C54 titanium disilicide (Fddd), substitutional gallium on the silicon site, 6.25% Ga
functional: WC
N(E) within ~0.4 eV of E<sub>F</sub>: 0.392 states/eV per atom

LaMg2Al3 (P6/mmm)
functional: DFT-r2SCAN
N(E) within ~0.4 eV of E<sub>F</sub>: 0.447 states/eV per atom